* monoclinic PbZn$_{3}$SSe$_{3}$ (space group Cm), at the lattice parameters of HgZn$_{3}$SSe$_{3}$: HSE06 mean nearest-neighbour (NN) spacing 2.416 Å, mean Pb-site bond distance (CN = 4) 2.818 Å